According to r²SCAN, NiSi8Ti7 (space group Pm, no. 6) (remark: doubtful: it includes the strain energy of another functional's geometry) has a formation energy of -0.65 eV/atom.
At the MACE-MPA-0 (machine-learned potential) level, CdTiO2Se (space group P4/mmm) shows a formation energy of -1.70 eV/atom.
At the GGA-PBEsol level, a 2D sheet of HfTe6Ti shows a formation energy of -0.54 eV/atom.
According to rev-vdW-DF2, HfTi2O6 (space group C2) (remark: doubtful: it includes the strain energy of another functional's geometry) has a formation energy of -3.21 eV/atom.
At the PET-MAD-S 1.6 (machine-learned potential) level, AlGaNP (space group R3m, no. 160) shows a formation energy of -0.34 eV/atom.
According to SCAN, Ge4NiRu (space group R-3m, no. 166) (remark: doubtful: it includes the strain energy of another functional's geometry) has a formation energy of -0.18 eV/atom.
At the r²SCAN level, Co2FePt (space group Fm-3m, no. 225) shows a formation energy of -0.12 eV/atom.
At the AM05 level, Bi2Cd3Pd3 (space group Pm, no. 6) (remark: doubtful: it includes the strain energy of another functional's geometry) shows a formation energy of -0.20 eV/atom.